First-principles data

At the r2SCAN+D3(BJ) level, Ta₂Se (P4/nmm, #129) (ε = -2.4% along [110], all other strain components zero) shows an average nearest-neighbor distance of 2.676 Å, a d_min(Ta–first shell) of 2.621 Å and a longest Ta bond length in the first coordination shell of 3.323 Å. At the PBEsol level, Ba₂ScBiO₆ (R-3, #148) ((0001) in-plane biaxial strain of +2%, no out-of-plane cell relaxation) shows an average nearest-neighbor distance of 2.263 Å, a d_min(Bi–first shell) of 2.124 Å and a longest Bi bond length in the first coordination shell of 2.124 Å.